First-principles data

[PBEsol on HSE06 geometries] zinc-blende boron nitride, substitutional C impurity at the B site neighboring a substitutional S impurity at the N site, charge +1, spin 1/2, about C3v symmetry, nucleus: B with 4 N at 1.54 to 1.56 Å, 2.28 Å from the atom with the most spin, mean of 3 alike: a_iso(¹¹B) = 8.63 MHz, axial part b of the boron-11 hyperfine tensor (where A∥ = a + 2b) = 0.98 MHz, e²qQ/h for ¹¹B = 0.39 MHz, site spin magnetisation (Voronoi-cell integration) = 0.016 electrons